Computed values

Compound	Space group	Case	lab value	Method	Remark	E_f [eV/atom]
Mn2FeSSe2	P3m1	-	-	DFT-PBEsol	-	-0.25
TiHfSr₃O₇	I4mm	-	-	MACE-MPA-0 (machine-learned potential)	-	-3.32
Sn₂SSe	-	2D sheet	-	RPBE	-	-0.41
W₂SeTe₃	P2₁/m	-	-	optB88-vdW	-	-0.14
K₈Te₃Se	Pm-3m	-	-	DFT-r2SCAN	doubtful: it includes the strain energy of another functional's geometry	-1.23
MnCr₂Li₃O₆	P-1	-	-	PBE+U	-	-2.33
Nb₂TaSi₆	C222	-	-	PET-OMat-S (machine-learned potential)	-	-0.52
ZnMgSSe	P3m1	-	-	DFT-PBEsol	-	-0.97
Sn4C9Si3	P3m1	-	-	DFT (LDA)	doubtful: it includes the strain energy of another functional's geometry	0.96
BiSe₃	P4/mmm	-	-	PBE+D3(BJ)	-	0.17
tin dioxide	P3₂21	-	SnO2 (P42/mnm): formation enthalpy = -577.6 kJ/mol (298 K)	rSCAN	doubtful: it includes the strain energy of another functional's geometry	-1.48
YSc2In2N5	Immm	-	-	MACE-MPA-0+D3(BJ) (machine-learned potential)	-	-1.15
Pt₂Ge	P6₃/mmc	-	-	DFT-PBE	-	-0.22
Ga₆La	Pm-3m	-	-	PET-MAD-S 1.6 (machine-learned potential)	-	0.23
Zn₄Ca₃As₄	Immm	-	-	revPBE	doubtful: it includes the strain energy of another functional's geometry	-0.59
Ga₄In₄Se₆TeS	Amm2	-	-	PET-MAD-S 1.6 (machine-learned potential)	-	-0.57